| Compound | Space group | Functional | Vibrational contribution to the free energy at 50 K [meV/atom] | Vibrational contribution to the free energy at 100 K [meV/atom] | Vibrational contribution to the free energy at 200 K [meV/atom] | Vibrational contribution to the free energy at 298 K [meV/atom] | Vibrational contribution to the free energy at 600 K [meV/atom] | Vibrational contribution to the free energy at 1000 K [meV/atom] |
|---|---|---|---|---|---|---|---|---|
| GaBiO3 | Pmc2_1, No. 26 | r2SCAN | 59 | 56 | 45 | 25 | -73 | -259 |
| Ag2MnF6 | P-3 | r2SCAN+U | 46 | 42 | 24 | -2 | -123 | -341 |
| δ-Al3Ni2 | - | r2SCAN | 48 | 46 | 37 | 17 | -82 | -271 |
| pyrochlore Mn2Lu2O7 | - | r2SCAN+U | 70 | 69 | 60 | 45 | -37 | -201 |